InGaSb2N4 in I-4 / PBEsol / average volume per atom 16 Å^3/atom